Computed values

With PBEsol, we obtain for MnInV2O8 (C2/m, No. 12) a highest spin magnetic moment among all atomic sites of 2.964 Bohr magnetons.

Calculations on neutral V_Ge in a sheet of GeS (32-atom cell) with r²SCAN yield a thickness excluding van der Waals radii of 2.893 Å, a mean radial displacement of the defect's first coordination shell (positive outward) of -0.036 Å and a maximum host-atom displacement of 0.334 Å.

Calculations on the (110) surface of SnP (I4mm) (10.8 Å film) with LDA (remark: doubtful) yield a D(E) averaged from about 0.2 eV below to about 0.2 eV above EF of 0.496 states/eV per atom.

With HSE06@PBE, we obtain for a (110) film of CdO (about 9 Å thick, with Mg for the outermost Cd) a computed band gap Eg of 2.1 eV.